DFT results

Formula & Space group & System & Theory & Remark & Result \\
\hline
Ni5 P3 Sr1 & Cmcm, No. 63 & r²SCAN geometry, a < c < b setting & DFT (PBEsol) & - & ρλ along the a axis at constant λ 15.3 ×10⁻¹⁶ Ω m²; ρ₀λ product along b (constant mean free path approximation) 29.1 ×10⁻¹⁶ Ω m²; ρλ along the c axis at constant λ 23.2 ×10⁻¹⁶ Ω m²; resistivity times electron mean free path (same λ for all states, from the directional mean of the conductivity) 21.0 ×10⁻¹⁶ Ω m² \\
NiPd2Te2 & Ibam & r2SCAN structure, axes c < a < b & r2SCAN meta-GGA & - & ρλ along the a axis at constant λ 17.7 ×10⁻¹⁶ Ω m²; ρ₀λ product along b (constant mean free path approximation) 16.1 ×10⁻¹⁶ Ω m²; ρλ along the c axis at constant λ 18.2 ×10⁻¹⁶ Ω m²; resistivity times electron mean free path (same λ for all states, from the directional mean of the conductivity) 17.3 ×10⁻¹⁶ Ω m² \\
Ni2NbAl & Fm-3m & r2SCAN structure & r2SCAN meta-GGA & the lattice has imaginary phonons at 295 K in one or more functionals & ρ₀ × λ, isotropic constant electron mean free path 12.6 ×10⁻¹⁶ Ω m² \\
In2 Mg5 & Ibam, No. 72 & r2SCAN-relaxed structure, c < a < b & HSE06 hybrid DFT & - & ρλ along the a axis at constant λ 16.2 ×10⁻¹⁶ Ω m²; ρ₀λ product along b (constant mean free path approximation) 14.1 ×10⁻¹⁶ Ω m²; ρλ along the c axis at constant λ 17.9 ×10⁻¹⁶ Ω m²; resistivity times electron mean free path (same λ for all states, from the directional mean of the conductivity) 15.9 ×10⁻¹⁶ Ω m² \\
As2 Lu1 Ni4 & P42/mnm, No. 136 & geometry optimized at the r²SCAN level & r2SCAN meta-GGA & - & ρλ along the a axis at constant λ 23.0 ×10⁻¹⁶ Ω m²; ρλ along the c axis at constant λ 11.1 ×10⁻¹⁶ Ω m²; resistivity times electron mean free path (same λ for all states, from the directional mean of the conductivity) 17.0 ×10⁻¹⁶ Ω m² \\
MgZn2-type KAu2 & - & geometry optimized at the r²SCAN level & r2SCAN meta-GGA & - & ρλ along the a axis at constant λ 20.0 ×10⁻¹⁶ Ω m²; ρλ along the c axis at constant λ 20.9 ×10⁻¹⁶ Ω m²; resistivity times electron mean free path (same λ for all states, from the directional mean of the conductivity) 20.3 ×10⁻¹⁶ Ω m² \\
Ca1 Pb1 & P4/mmm, No. 123 & geometry optimized at the r²SCAN level & r2SCAN meta-GGA & the lattice has imaginary phonons at 295 K in one or more functionals & ρλ along the a axis at constant λ 11.2 ×10⁻¹⁶ Ω m²; ρλ along the c axis at constant λ 39.3 ×10⁻¹⁶ Ω m²; resistivity times electron mean free path (same λ for all states, from the directional mean of the conductivity) 14.7 ×10⁻¹⁶ Ω m² \\
Heusler LuPd2Sn & - & geometry optimized at the r²SCAN level & r2SCAN meta-GGA & - & ρ₀ × λ, isotropic constant electron mean free path 13.8 ×10⁻¹⁶ Ω m² \\
LaRh3B2 & P6/mmm & r2SCAN structure & DFT (PBEsol) & - & ρλ along the a axis at constant λ 21.6 ×10⁻¹⁶ Ω m²; ρλ along the c axis at constant λ 5.32 ×10⁻¹⁶ Ω m²; resistivity times electron mean free path (same λ for all states, from the directional mean of the conductivity) 10.7 ×10⁻¹⁶ Ω m² \\
rock-salt SnSb & Fm-3m & r2SCAN structure & LAK & without dispersion, so weakly bound layers or chains may lie too far apart & ρ₀ × λ, isotropic constant electron mean free path 10.3 ×10⁻¹⁶ Ω m² \\
Lu1 Mo6 S8 & R-3, No. 148 & geometry optimized at the r²SCAN level & DFT (PBEsol) & - & ρλ along the a axis at constant λ 102 ×10⁻¹⁶ Ω m²; ρλ along the c axis at constant λ 22.6 ×10⁻¹⁶ Ω m²; resistivity times electron mean free path (same λ for all states, from the directional mean of the conductivity) 46.9 ×10⁻¹⁶ Ω m² \\
Ga2 Li1 Ru1 & Fm-3m, No. 225 & geometry optimized at the r²SCAN level & r2SCAN meta-GGA & - & ρ₀ × λ, isotropic constant electron mean free path 8.76 ×10⁻¹⁶ Ω m² \\
Ni1 P1 Y1 & P63/mmc, No. 194 & geometry optimized at the r²SCAN level & DFT (PBEsol) & - & ρλ along the a axis at constant λ 14.6 ×10⁻¹⁶ Ω m²; ρλ along the c axis at constant λ 19.6 ×10⁻¹⁶ Ω m²; resistivity times electron mean free path (same λ for all states, from the directional mean of the conductivity) 16.0 ×10⁻¹⁶ Ω m² \\
MgAu2Ga & P63/mmc & r2SCAN structure & HSE06 hybrid DFT & - & ρλ along the a axis at constant λ 11.4 ×10⁻¹⁶ Ω m²; ρλ along the c axis at constant λ 25.6 ×10⁻¹⁶ Ω m²; resistivity times electron mean free path (same λ for all states, from the directional mean of the conductivity) 14.0 ×10⁻¹⁶ Ω m² \\
C1 Si3 Y5 & P63/mcm, No. 193 & geometry optimized at the r²SCAN level & HSE06 hybrid DFT & - & ρλ along the a axis at constant λ 68.5 ×10⁻¹⁶ Ω m²; ρλ along the c axis at constant λ 15.5 ×10⁻¹⁶ Ω m²; resistivity times electron mean free path (same λ for all states, from the directional mean of the conductivity) 32.0 ×10⁻¹⁶ Ω m² \\
Nb4AlC3 & P63/mmc & r2SCAN structure & LAK & - & ρλ along the a axis at constant λ 18.4 ×10⁻¹⁶ Ω m²; ρλ along the c axis at constant λ 36.1 ×10⁻¹⁶ Ω m²; resistivity times electron mean free path (same λ for all states, from the directional mean of the conductivity) 22.0 ×10⁻¹⁶ Ω m² \\
HfP2 & Pnma & r2SCAN structure, axes b < a < c & r2SCAN meta-GGA & - & ρλ along the a axis at constant λ 41.7 ×10⁻¹⁶ Ω m²; ρ₀λ product along b (constant mean free path approximation) 59.5 ×10⁻¹⁶ Ω m²; ρλ along the c axis at constant λ 108 ×10⁻¹⁶ Ω m²; resistivity times electron mean free path (same λ for all states, from the directional mean of the conductivity) 59.9 ×10⁻¹⁶ Ω m² \\
N5 Nb4 & I4/m, No. 87 & geometry optimized at the r²SCAN level & r2SCAN meta-GGA & - & ρλ along the a axis at constant λ 35.0 ×10⁻¹⁶ Ω m²; ρλ along the c axis at constant λ 7.12 ×10⁻¹⁶ Ω m²; resistivity times electron mean free path (same λ for all states, from the directional mean of the conductivity) 15.2 ×10⁻¹⁶ Ω m² \\
ThCr2Si2-type ScCo2Si2 & - & - & DFT (PBEsol) & not checked against measurements & ρλ along the a axis at constant λ 17.1 ×10⁻¹⁶ Ω m²; ρλ along the c axis at constant λ 10.1 ×10⁻¹⁶ Ω m²; product of bulk resistivity and electron mean free path, averaged over current directions, with constant mean free path 13.9 ×10⁻¹⁶ Ω m² \\
Al3 Cu2 & P-3m1, No. 164 & geometry optimized at the r²SCAN level & r2SCAN meta-GGA & - & ρλ along the a axis at constant λ 13.3 ×10⁻¹⁶ Ω m²; ρλ along the c axis at constant λ 15.3 ×10⁻¹⁶ Ω m²; resistivity times electron mean free path (same λ for all states, from the directional mean of the conductivity) 13.9 ×10⁻¹⁶ Ω m² \\
Ca5 Ir1 & Pnma, No. 62 & r2SCAN-relaxed structure, c < a < b & LAK & - & ρλ along the a axis at constant λ 28.9 ×10⁻¹⁶ Ω m²; ρ₀λ product along b (constant mean free path approximation) 31.3 ×10⁻¹⁶ Ω m²; ρλ along the c axis at constant λ 29.4 ×10⁻¹⁶ Ω m²; resistivity times electron mean free path (same λ for all states, from the directional mean of the conductivity) 29.8 ×10⁻¹⁶ Ω m² \\
Ga1 Li2 Rh1 & F-43m, No. 216 & geometry optimized at the r²SCAN level & DFT (PBEsol) & - & ρ₀ × λ, isotropic constant electron mean free path 9.56 ×10⁻¹⁶ Ω m² \\
ScRu3C & Pm-3m & - & DFT (PBEsol) & not checked against measurements & ρ₀ × λ, isotropic constant electron mean free path 12.2 ×10⁻¹⁶ Ω m² \\
Pt3Sb & I4/mmm & r2SCAN structure & r2SCAN meta-GGA & - & ρλ along the a axis at constant λ 39.9 ×10⁻¹⁶ Ω m²; ρλ along the c axis at constant λ 171 ×10⁻¹⁶ Ω m²; resistivity times electron mean free path (same λ for all states, from the directional mean of the conductivity) 53.6 ×10⁻¹⁶ Ω m² \\
Ca1 Ge2 Pd2 & I4/mmm, No. 139 & geometry optimized at the r²SCAN level & DFT (PBEsol) & - & ρλ along the a axis at constant λ 10.9 ×10⁻¹⁶ Ω m²; ρλ along the c axis at constant λ 11.6 ×10⁻¹⁶ Ω m²; resistivity times electron mean free path (same λ for all states, from the directional mean of the conductivity) 11.1 ×10⁻¹⁶ Ω m² \\
skutterudite NiP3 & - & geometry optimized at the r²SCAN level & r2SCAN meta-GGA & - & ρ₀ × λ, isotropic constant electron mean free path 21.2 ×10⁻¹⁶ Ω m² \\
Al1 Sb3 Zr5 & P63/mcm, No. 193 & geometry optimized at the r²SCAN level & r²SCAN+SOC & - & ρλ along the a axis at constant λ 38.6 ×10⁻¹⁶ Ω m²; ρλ along the c axis at constant λ 30.7 ×10⁻¹⁶ Ω m²; resistivity times electron mean free path (same λ for all states, from the directional mean of the conductivity) 35.6 ×10⁻¹⁶ Ω m² \\
La1 Pd1 & Cmcm, No. 63 & - & HSE06 hybrid DFT & not checked against measurements & ρλ along the a axis at constant λ 13.7 ×10⁻¹⁶ Ω m²; ρ₀λ product along b (constant mean free path approximation) 17.9 ×10⁻¹⁶ Ω m²; ρλ along the c axis at constant λ 9.66 ×10⁻¹⁶ Ω m²; product of bulk resistivity and electron mean free path, averaged over current directions, with constant mean free path 12.9 ×10⁻¹⁶ Ω m² \\
Pd5CdSe & P4/mmm & r2SCAN structure & r2SCAN meta-GGA & - & ρλ along the a axis at constant λ 24.5 ×10⁻¹⁶ Ω m²; ρλ along the c axis at constant λ 24.1 ×10⁻¹⁶ Ω m²; resistivity times electron mean free path (same λ for all states, from the directional mean of the conductivity) 24.3 ×10⁻¹⁶ Ω m² \\
Zr2Zn & I4/mmm & r2SCAN structure & r²SCAN+SOC & the lattice has imaginary phonons at 295 K in one or more functionals & ρλ along the a axis at constant λ 10.4 ×10⁻¹⁶ Ω m²; ρλ along the c axis at constant λ 16.6 ×10⁻¹⁶ Ω m²; resistivity times electron mean free path (same λ for all states, from the directional mean of the conductivity) 11.9 ×10⁻¹⁶ Ω m² \\
LuNi2 Laves phase & - & geometry optimized at the r²SCAN level & HSE06 hybrid DFT & - & ρ₀ × λ, isotropic constant electron mean free path 16.6 ×10⁻¹⁶ Ω m² \\
In1 Li2 Mg1 & Fm-3m, No. 225 & - & r²SCAN+SOC & not checked against measurements & ρ₀ × λ, isotropic constant electron mean free path 11.8 ×10⁻¹⁶ Ω m² \\